{"compound": "h-boron nitride", "system": "B_{N}–B_{N} pair, at the measured lattice, charge -1, spin 1/2, about Cs symmetry", "method": "DFT-HSE06", "N↑ − N↓ summed over all B atoms [electrons]": 0.88, "N↑ − N↓ summed over all N atoms [electrons]": 0.12}